DFT results

At the r²SCAN level, AlIr2NiZr3Mg2 [Amm2] shows a mean Bader charge (Mg) of 1.50 e, a mean Bader charge (Zr) of 1.50 e, a mean Bader charge (Ni) of -3.00 e, a mean Bader charge (Ir) of -2.90 e and a mean Bader charge (Al) of 1.31 e.

At the r²SCAN level, YbSi2 [I41/amd] shows a mean Bader charge (Yb) of 1.37 e and a mean Bader charge (Si) of -0.69 e.

At the r2SCAN+rVV10 level, BiPtSr [P-6m2] shows a mean Bader charge (Sr) of 1.44 e, a mean Bader charge (Pt) of -1.16 e and a mean Bader charge (Bi) of -0.28 e.

According to r²SCAN, FeLa4Si [P-1] has a mean Bader charge (La) of 0.79 e, a mean Bader charge (Fe) of -1.26 e and a mean Bader charge (Si) of -1.90 e.

At the r2SCAN+rVV10 level, FrHI4 [P-1] shows a mean Bader charge (Fr) of 0.84 e, a mean Bader charge (H) of 0.02 e and a mean Bader charge (I) of -0.22 e.

According to r²SCAN, Ru3TaZr2 [Cmmm] has a mean Bader charge (Zr) of 1.55 e, a mean Bader charge (Ta) of 1.15 e and a mean Bader charge (Ru) of -1.41 e.

According to r²SCAN, Au2ZrY [Amm2] has a mean Bader charge (Y) of 1.77 e, a mean Bader charge (Zr) of 1.68 e and a mean Bader charge (Au) of -1.72 e.

At the r²SCAN level, La8CO4N3 [R-3m] shows a mean Bader charge (La) of 1.69 e, a mean Bader charge (C) of -2.05 e, a mean Bader charge (O) of -1.47 e and a mean Bader charge (N) of -1.85 e.

According to r²SCAN, Y3Mg2Ni2 [Cmmm] has a mean Bader charge (Y) of 1.28 e, a mean Bader charge (Mg) of -0.37 e and a mean Bader charge (Ni) of -1.55 e.

At the r2SCAN+rVV10 level, Ra2SrSe3 [P-3m1] shows a mean Bader charge (Ra) of 1.46 e, a mean Bader charge (Sr) of 1.53 e and a mean Bader charge (Se) of -1.48 e.

At the r2SCAN+rVV10 level, PuCdK2S4 [P2/m] shows a mean Bader charge (K) of 0.80 e, a mean Bader charge (Cd) of 1.01 e, a mean Bader charge (Pu) of 1.98 e and a mean Bader charge (S) of -1.15 e.

At the r2SCAN+rVV10 level, C2H6O6Sr [P212121] shows a mean Bader charge (Sr) of 1.70 e, a mean Bader charge (H) of 0.45 e, a mean Bader charge (C) of 1.72 e and a mean Bader charge (O) of -1.30 e.